Calculated properties

With PBEsol on rescaled r2SCAN geometries, we obtain for a freestanding 0.64-nm-thick (0001)-oriented thin film of Ru [P6₃/mmc] (3 layers of atoms, upper face decorated with ordered nitrogen adatoms (7.9 nm⁻²), J ∥ [112̄0], T = 300 K) (remark: not checked against measurements) a width-normalized ballistic conductance at ΔEF = -0.2 eV of 10.7 G₀/nm, a width-normalized ballistic conductance at ΔEF = -0.1 eV of 11.7 G₀/nm, a width-normalized ballistic conductance at ΔEF = +0.1 eV of 11.4 G₀/nm and a width-normalized ballistic conductance at ΔEF = +0.2 eV of 11.1 G₀/nm.
Calculations on a freestanding 0.61-nm-thick (001)-oriented thin film of AlTi [P4/mmm] (indices of the four-atom cell, 3 atomic layers, both faces Al-terminated, 300 K, current along [1-10]) with DFT (r2SCAN) (remark: not checked against measurements) yield a width-normalized ballistic conductance at ΔEF = -0.2 eV of 4.89 G₀/nm, a width-normalized ballistic conductance at ΔEF = -0.1 eV of 3.72 G₀/nm, a width-normalized ballistic conductance at ΔEF = +0.1 eV of 2.25 G₀/nm and a width-normalized ballistic conductance at ΔEF = +0.2 eV of 3.29 G₀/nm.